Simulation summary

[HSE06] L10 IrV, under biaxial strain of +0.5% in the (100) plane: lowest optical phonon at the zone centre (negative if imaginary) = 173.4 cm⁻¹
[PBEsol] KNO3 [R3m], +0.5% biaxial strain in the (10-10) plane (remark: doubtful): hole mass (harmonic mean over directions) = 3.415 m_e
[HSE06] Zn₇Se₂Te₅ [C2/m, monoclinic] (remark: doubtful: it includes the strain energy of another functional's geometry): formation energy = -0.4 eV/atom
[r2SCAN+rVV10] Al₂NaS₃I [Cm, monoclinic], under biaxial strain of -1.5% in the (001) plane: volume = 25 Å³/atom
[HSE06] MoNa₂O₂Te₂ [C2/c, monoclinic]: theoretical smallest direct gap = 1.831 eV, shear modulus (Hill average) = 5.25 GPa, Young's modulus (Hill average) = 13.75 GPa, Poisson's ratio (Hill average) = 0.309, longitudinal speed of sound in a polycrystal = 2.299 km/s, transverse speed of sound in a polycrystal = 1.208 km/s
[r2SCAN] delafossite CuScO₂ [R-3m, rhombohedral], uniaxially strained by -1.2% along [0001] (remark: without LO-TO splitting): highest zone-center phonon frequency = 717 cm-1
[LDA] KNaC₂ (potassium sodium carbide) [Pmmn, orthorhombic] (remark: doubtful: it includes the strain energy of another functional's geometry): formation energy = 0.3 eV/atom
[PBEsol] Sc2SnN [R-3m] (remark: without LO-TO splitting): highest zone-center phonon frequency = 490 cm-1